Calculated properties

HSE06 on r2SCAN+rVV10 geometries run on unsupported (112) nanosheet comprising 4 cationic layers of t-HfO2 (P42/nmc), orientation given in the axes of a 3.6 × 3.6 × 5.2 Å cell, both faces clean (remark: not checked against measurements; the film left that phase as it relaxed, and what it became depends on the search; the k-mesh can miss a band edge) finished: ionisation energy (mean of both faces) = 6.37 eV, electron affinity (mean of both faces) = 1.35 eV, computed band gap (counting any surface states) = 5.02 eV
HSE06 on r2SCAN+rVV10 geometries run on unsupported (001) nanosheet comprising 6 cationic layers of m-ZrO2 (P21/c), pristine surface, (1×2) cell (remark: not checked against measurements; the k-mesh can miss a band edge) finished: ionisation energy (mean of both faces) = 8.67 eV, electron affinity (mean of both faces) = 3.25 eV, computed band gap (counting any surface states) = 5.42 eV
HSE06 on r2SCAN+rVV10 geometries run on unsupported (011) nanosheet comprising 8 cationic layers of m-Hf0.5Zr0.5O2 (P21/c), Hf and Zr planes interleaved one by one, -1.5% applied biaxial strain, both faces bare (remark: not checked against measurements; the k-mesh can miss a band edge) finished: ionisation energy (face with the higher vacuum level) = 7.81 eV, ionisation energy (face with the lower vacuum level) = 7.67 eV, electron affinity (face with the higher vacuum level) = 2.43 eV, electron affinity (face with the lower vacuum level) = 2.29 eV, computed band gap (counting any surface states) = 5.38 eV